Simulation summary

r²SCAN ΔSCF on r²SCAN+rVV10 geometries predicts that a C atom (in C9H24N3Zr; bonded to 3 H and C; one of 3 alike) of the adsorbed product of the step N-H* + Zr(NEtMe)4 → N-Zr(NEtMe)3* + HNEtMe on β-Si$_{3}$N$_{4}$(0001) termination carrying 6.0 NH$_{2}$ + 6.0 NH per nm² (coverage 0.67 per nm²) (remark: not checked against measurements; the product may have lower forms) has a core-level C 1s binding-energy shift relative to C bonded to 3 H and C in gaseous Zr(NEtMe)4 of -1.23 eV, an initial-state part of the C 1s shift (relative to C bonded to 3 H and C in gaseous Zr(NEtMe)4) of -0.49 eV and a final-state (screening) part of the C 1s shift (relative to C bonded to 3 H and C in gaseous Zr(NEtMe)4) of -0.74 eV. GGA-PBEsol gives the band of the O-H stretch of weakly hydrogen-bonded OH bonded to Si (the 3rd highest in wavenumber of 3 such; one mode per cell) at the reacting site after the step Hf-O-H* + TiCl4 → Hf-O-TiCl3* + HCl (earlier: HfCl4 binds at O-H and loses Cl as HCl, then H2O replaces the grafted group's Cl with OH, releasing HCl (three times)) on α-cristobalite SiO$_{2}$(101) with a single-silanol density of 4.9 nm⁻² (1.6 nm² cell) (remark: not checked against measurements; the product may have lower forms; rough, from few k-points) a per-cell infrared absorption intensity summed over x and y in the surface plane of 280 km/mol.